Computed values

| Crystal | System | Method | Remark | Passivation reaction energy E_r w.r.t. H2 molecules, with the Fermi energy at the centre of the 4H-SiC band gap (negative values exothermic) [eV] |
|---|---|---|---|---|
| a C dangling bond (backed by three Si, a C adatom on the hollow site) with added H near the interface of SiO2 on the polar faces of 4H-SiC (model 3) | 0.4 Å into the amorphous SiO2 from interface 1, the Si face, (0001), of 4H-SiC against SiO2 | HISS | one site in one model; a lower structure may be missing; the same calculation in HSE06 missed its lab check | -2.49 |